First-principles data

Task: estimate the r2SCAN meta-GGA result for Li2W2O7 (space group P-1) (+2% biaxial strain in the (001) plane) (remark: doubtful: two programs disagree under PBEsol).
Answer: harmonic mean of the directional hole effective masses 4.638 mₑ

Q: What does MS2 give for Mo2SSe3 (space group P-6m2) (+1.5% biaxial strain in the (0001) plane, other dimensions held)?
A: The harmonic mean of the directional hole effective masses is 1.004 mₑ.